{"compound": "CuPSe", "space_group": "Pnma", "method": "HSE06 hybrid DFT", "calculated VBM–CBM gap [eV]": 0.00}
{"compound": "HfTa5", "space_group": "Cmmm", "method": "r2SCAN meta-GGA", "calculated VBM–CBM gap [eV]": 0.00}
{"compound": "GaHf3N2", "space_group": "P63/mmc", "method": "HSE06 hybrid DFT", "calculated VBM–CBM gap [eV]": 0.00}
{"compound": "HfNiSi2", "space_group": "Immm", "method": "r2SCAN meta-GGA", "calculated VBM–CBM gap [eV]": 0.00}